DFT results

Q: What does RPBE give for the vacancy–gold complex (V(Ni)–Au(Ni)) in MnP-type NiSi (Pnma, no. 62) (in the most stable geometry along its diffusion pathway) (remark: a rival form or path lies close; not checked against measurements)?
A: The defect relaxation volume is 6.1 Å^3.

Task: estimate the harmonic transition-state theory on r2SCAN+rVV10//rev-vdW-DF2 result for the reaction Ru(tmm)(CO)3* + O* → Ru(CH2C(CH)CH2)(CO)3* + OH* on Ru(0001) (tmm: trimethylenemethane) (remark: the same calculation in rev-vdW-DF2 missed its lab check on barriers; a ligand is bound by another atom than usual).
Answer: log10 of the reverse reaction rate per site in s⁻¹ at unit coverages and 300 °C -2.4

Task: estimate the ωB97M-V//ωB97X-D3(BJ) result for gaseous Co(chd) (name: (1,3-cyclohexadiene)cobalt) (remark: not checked against measurements; a ground state's spin is unsure).
Answer: adiabatic electron affinity (AEA) 0.49 eV

Q: What does r2SCAN meta-GGA give for an O atom (bonded to 1 In, 1 Ga and 2 Zn; 2.64 Å from the defect) at an O vacancy holding two H (charge 0; as two H on metals; the missing O was bonded to 2 In, 1 Ga and 1 Zn; nearest metals In at 2.0 Å, Ga at 2.3 Å, In at 2.5 Å, Zn at 2.5 Å and Zn at 3.4 Å) in low-density amorphous structure of InGaZnO₄ at 4.75 grams per cubic centimetre (remark: not checked against measurements; a learned potential made the glass; with the core hole its sign may differ)?
A: The O 1s binding energy shift in the initial-state approximation, relative to the O mean in the pristine film is 0.55 eV and the ΔE_B(O 1s, initial state) with respect to the same site in the defect-free cell is 0.25 eV.

Q: What does r2SCAN ΔSCF on r2SCAN+rVV10 geometries give for an O atom (in Cl2HHfO2; bonded to O and Hf; accepting an H bond from O) of the adsorbed product of the step O-HfCl3* + H2O2 → O-HfCl2(OOH)* + HCl (earlier: HfCl4 binds at O-H and loses Cl as HCl) on α-cristobalite SiO₂(101) slab with single (Q3) silanols at a coverage of 4.9 nm⁻² (at a coverage of 0.61/nm²) (remark: its lab check passed, but had no case like this; the product may have lower forms)?
A: The initial-state term of ΔE_B(O 1s) relative to the substrate line is 1.53 eV.

Task: estimate the r2SCAN+rVV10 result for a Ru atom (in H3O4Ru; bonded to 4 O, and to 2 Si and C of the surface) of reacted RuO4 (split into ORu (on C and Si) and 3 × OH (with H from the slab, on Si)) on Si-face 4H-SiC(0001) with 1 ML of H in on-top sites (at a coverage of 1.02/nm²) (remark: other products may be lower).
Answer: shortest Ru-O bond distance 1.74 angstrom, length of the longest ruthenium–oxygen bond 2.25 angstrom, minimum Ru–Si bond distance to the substrate 2.33 angstrom, longest adsorbate–surface Ru–Si bond 2.48 angstrom, distance from adsorbate Ru to the bonded surface C atom 2.42 angstrom and height above the topmost non-hydrogen atom of the adsorbate-free surface 1.8 angstrom

Q: What does r2SCAN meta-GGA give for diamond-structure Ge (Fd-3m) in which N replaces 0.781% of the atoms (N_N = 3.4×10²⁰ cm⁻³) (ordered neutral dopants, r2SCAN lattice parameters of the pristine host, site symmetry -43m) (remark: not checked against measurements)?
A: The average bond length around N is 2.145 angstrom, the shift of N away from its nominal lattice site is 0.00 angstrom and the mean undoped-host bond length at the substitution site is 2.458 angstrom.

Q: What does PBEsol on rescaled r2SCAN geometries give for an added nitrogen atom in amorphous WSi₂ (in one cell, at the highest saddle of the easiest endless path, with nearby atoms Si 1.75, Si 1.77, W 1.98 Å away, without zero-point energy) (remark: not checked against measurements; for H in metallic glasses such barriers are mostly above the measured ones; a learned potential made the glass)?
A: The per-atom activation energy of the permeation coefficient with N₂ gas as the reference state is 1.19 eV and the energy barrier to diffusion E_diff is 2.23 eV.

Q: What does HSE06 + Boltzmann transport with a constant mean free path give for Al2 Ge2 Y1 (P3̄m1, no. 164) (after r2SCAN structural relaxation) (remark: not checked against measurements)?
A: The [ρ(B) − ρ(0)]/ρ(0) (orbital, B ⊥ J, mean of three axes, Bλ = 100 T nm) is 0.82 %, the [ρ(B) − ρ(0)]/ρ(0) (orbital, B ⊥ J, mean of three axes, Bλ = 1000 T nm) is 26 %, the orbital Δρ_∥/ρ_0 averaged over three axes at Bℓ = 100 T·nm is 0.57 % and the orbital Δρ_∥/ρ_0 averaged over three axes at Bℓ = 1000 T·nm is 24 %.

Task: estimate the ωB97M-V/C-PCM//B3LYP-D4 result for the aqueous cleavage of the Si-O bond of Si(OCH3)2(CH=CH2)-OCH3 by OH⁻ (microsolvated by 3 extra waters, 1 mol/L etchant, associative route) (remark: this method missed its lab check).
Answer: relative Gibbs energy of the pre-reactive complex (25 °C, separated reactants as zero) 38.3 kJ/mol, free energy of the Si–O bond-forming transition state TS1 relative to the isolated reactants at 25 °C 74.2 kJ/mol, free energy of the adduct intermediate relative to the isolated reactants at 25 °C 24.5 kJ/mol, free energy of the second transition state (Si–O bond breaking and hydrogen transfer) with respect to the isolated reactants at 25 °C 46.4 kJ/mol and Gibbs energy ΔG of the post-reactive complex relative to the reactants at infinite separation (25 °C) -13.6 kJ/mol

Q: What does PBE0-D3(BJ)//ωB97X-D3(BJ) give for gas-phase formation of the bare Ni⁺ ion via e⁻ + Ni(OH) → Ni⁺ + OH + 2e⁻ (remark: not checked against measurements; the double hybrid and the other functionals disagree)?
A: The thermodynamic threshold energy at 0 K is 11.06 eV.

Task: estimate the r2SCAN with semicore states result for an In atom (bonded to 6 O at 2.07 to 2.60 Å) in amorphous In-Zn-O with In:Zn = 1:2 (no defects, quench #1) (remark: such values missed their lab check, which had only other elements; a learned potential made the glass).
Answer: ¹¹⁵In nuclear quadrupole coupling constant (C_Q) 396 MHz

Q: What does ωB97M-V/C-PCM//B3LYP-D4 give for the aqueous cleavage of the In-As bond of In(OH)2(H2O)-AsH2 (a cluster model of InAs) by H2SO4 (3 further explicit waters, etchant at 1 mol/L, its parts already together, a path on which the metal first binds the new group) (remark: this method missed its lab check; the change with temperature is unreliable; the metal has fewer neighbors than in many solids, so may react far more easily than its film; the metal may hold too few waters; ωB97M-V's barriers on metals are below measured ones)?
A: The log10 of the Eyring rate constant per bond (s⁻¹) at 80 °C and 1 M preassociated etchant is -3.2 and the log10 of the Eyring rate constant per bond (s⁻¹) at 160 °C and 1 M preassociated etchant is -0.3.

Q: What does ωB97M-V/SMD//B3LYP-D4 give for intermediate 1 in the scission of the Si-O bond of SiO₂ (cluster model Si(OSiH₃)(OH)₂-OSiH₃) by H₃PO₄ in an aqueous medium (3 further explicit waters, etchant at 1 mol/L, associative path; at this point: adduct)?
A: The Si–O(leaving group) Wiberg bond index is 0.67, the IAO partial charge of the central Si is 1.87 e and the partial charge on the leaving oxygen from intrinsic atomic orbital analysis is -1.02 e.

Q: What does CCSD(T)//ωB97X-D3(BJ) give for gas-phase formation of the bare In⁺ ion via e⁻ + In(AsH₃) → In⁺ + AsH₃ + 2e⁻ (remark: not checked against measurements)?
A: The thermodynamic threshold energy at 0 K is 5.73 eV.

Task: estimate the rev-vdW-DF2//r2SCAN+rVV10 result for the reaction 1/2 O2(g) → O(surface) on clean Cu(111) surface after uptake of 1.5 O atoms/nm² (surface unit cell of 0.66 nm²) (remark: r2SCAN+rVV10 missed its lab check).
Answer: mean reaction energy between zero coverage and this coverage -1.65 eV

Task: estimate the r2SCAN-D4/SMD//B3LYP-D4 with 12 explicit outer waters result for the aqueous-phase conversion of [NbOF₂(OH)₂(H₂O)]⁻ to [NbOF₂(OH)₃]²⁻ with release of H⁺ (remark: the same calculation in ωB97M-V/SMD missed its lab check; the method's mean absolute error on like measurements is 2.6 log units).
Answer: dissociation constant (pKa, 25 °C) 5.8

Task: estimate the HSE06 hybrid DFT result for the vacancy–carbon complex (V(Si)–C(Si)) in beta-Si₃N₄ (P6₃/m, no. 176) (charge 0, spin 1, about C1 symmetry, nucleus: N with 2 Si at 1.63 to 1.64 Å, 2.97 Å from the atom with the most spin) (remark: the ground state is unsure).
Answer: ¹⁴N Fermi contact hyperfine constant 7.35 MHz, dipolar hyperfine coupling T of ¹⁴N (A∥ = A_iso + 2T) 2.07 MHz, quadrupolar coupling constant C_Q for nitrogen-14 -0.96 MHz, asymmetry parameter of the electric-field-gradient (EFG) tensor 0.38, spin density integrated over the atom's Voronoi cell 0.085 electrons and atomic s spin population ρ_s (PAW sphere) 0.006 electrons

Task: estimate the HSE06 + transition-state theory with r2SCAN prefactors result for interstitial H in amorphous In-Ga-Zn oxide (In:Ga:Zn = 5:1:6) (162-atom sample no. 7) (remark: a learned potential made the glass; the activation energy is too high, to judge by measurements).
Answer: log10(D [cm²/s]) (q = +1, T = 100 °C) -16.3, log10(D [cm²/s]) (q = +1, T = 200 °C) -13.2, log10(D [cm²/s]) (q = +1, T = 300 °C) -11.2 and log10(D [cm²/s]) (q = +1, T = 400 °C) -9.8

Task: estimate the r2SCAN-D4//ωB97X-D3(BJ) result for the gas-phase dissociative ionization e⁻ + InMe(SH) → InMe + SH⁺ + 2 e⁻ (remark: not checked against measurements).
Answer: thermodynamic threshold energy at 0 K 12.36 eV

Q: What does r2SCAN + T-matrix and Boltzmann transport give for an interstitial arsenic atom in corundum (Al₂O₃) (direction-averaged, defect charge +3, carrier-phonon scattering not included) (remark: this method missed its lab check on dopants that give free carriers; the defect's scattering is probably a little low)?
A: The defect concentration at which κ_latt(300 K) is 10% below its defect-free value is 1.5e+19 per cm³ and the defect concentration at which κ_latt(300 K) is 50% below its defect-free value is 2.5e+20 per cm³.

Q: What does r2SCAN+rVV10 give for Hf(MeCp)2Me(OMe) adsorbed on Si(100)-(2×1), with one Cl on each dimer atom (coverage 0.42 per nm², reacted: split into HfC13H17OCl (with Cl from the surface, unbound) and CH3 (on Si), 1 Hf-C bond opened) (remark: not checked against measurements; other products may be lower)?
A: The ΔE_ads, reactive, from the gas phase (exothermic < 0) is -1.88 eV.

Task: estimate the ωB97X-D3(BJ) result for the gas-phase proton-transfer reaction GeH₄ + HCl → GeH₃Cl + H₂.
Answer: ΔS_rxn at 298 K and 1 bar -9.7 J/(mol K) and zero-point vibrational energy contribution to the heat of reaction -4.9 kJ/mol

Task: estimate the B3LYP-D4/C-PCM with no outer waters result for aqueous-phase [MoCl₅(H₂O)]− (octahedrally coordinated, triplet spin state).
Answer: d_min(Mo–Cl) 2.380 angstrom, longest Mo–Cl bond length 2.386 angstrom and d(Mo–OH2) 2.229 angstrom